Compound  Space group  Method  Atomic volume [Å³ per atom]
Fr2TaTe3O12  R-3m, #166  r2SCAN  16